Calculated properties

Crystal  Space group  Case  Functional  Remark  Highest zone-center phonon frequency [cm⁻¹]
SnPtS2TeSe  C2/m  +2.4% uniaxial strain along [010], other dimensions held  r²SCAN+D3(BJ)  without LO-TO splitting  311
B4P2NSb  P-4m2  -  hybrid DFT (HSE06)  without LO-TO splitting  869
TiPt3  I4/mmm, tetragonal  -  MACE-MPA-0 (machine-learned potential)  without LO-TO splitting  182
Si2Ge3C  Imm2, orthorhombic  at 10 GPa  hybrid DFT (HSE06)  without LO-TO splitting  728
TaPt  Pmma, orthorhombic  +1% uniaxial strain along [001]  DFT (r2SCAN)  without LO-TO splitting  178
Li2AgSbS4  I-42m  on the lattice of Li2AgAsS4  DFT (PBEsol)  without LO-TO splitting  456
Mg3Te2S  Cc  +0.75% biaxial strain in the (001) plane  DFT (PBEsol)  without LO-TO splitting  313
hcp Au  P6_3/mmc, hexagonal  +1% uniaxial strain along [11-20], other dimensions held  DFT (r2SCAN)  without LO-TO splitting  131